DFT results

DFT (r2SCAN) gives a fluorine–carbon defect pair (F_i–C_i) in 4H-CSi (most stable configuration of each charge state) (remark: not checked against measurements) a V_rel (q = -3, E_F = VBM) of 20.7 Å³, an Ω_rel for q = -3 with E_F at the conduction-band minimum of 19.6 Å³, a change in formation energy per unit tensile biaxial strain in the (001) plane for charge state -3 with the Fermi level at the valence band maximum of -490 meV/%, a rate of change of the formation energy with uniaxial-stress tensile strain along [100], q = -3, Fermi energy at the valence band edge, lowest value over orientations of -279 meV/% and a max ∂E_form/∂ε for [100] uniaxial stress, tension positive, maximum taken over orientations, charge state q = -3, ε_F = VBM of -30 meV/%. DD-r2SCAN predicts that a nitrogen–hafnium defect pair (NO–HfAl) in theta-Al2O3 (most stable configuration of each charge state) (remark: not checked against measurements) has a V_rel (q = -1, E_F = VBM) of 14.4 Å³ and an Ω_rel for q = -1 with E_F at the conduction-band minimum of 7.1 Å³. DD-r2SCAN gives N on O's site next to Y on Hf's site in HfO2 [Pca21] (in its lowest form at each charge) (remark: not checked against measurements) a V_rel (q = +1, E_F = VBM) of 11.5 Å³ and an Ω_rel for q = +1 with E_F at the conduction-band minimum of 13.3 Å³. hybrid DFT (HSE06) predicts that a carbon–aluminum defect pair (CSi–AlSi) in beta-N4Si3 (most stable configuration of each charge state) (remark: not checked against measurements) has a V_rel (q = -1, E_F = VBM) of -6.6 Å³, an Ω_rel for q = -1 with E_F at the conduction-band minimum of -8.8 Å³, a change in formation energy per unit tensile biaxial strain in the (001) plane for charge state -1 with the Fermi level at the valence band maximum of 179 meV/%, a rate of change of the formation energy with uniaxial-stress tensile strain along [100], q = -1, Fermi energy at the valence band edge, lowest value over orientations of 40 meV/% and a max ∂E_form/∂ε for [100] uniaxial stress, tension positive, maximum taken over orientations, charge state q = -1, ε_F = VBM of 69 meV/%.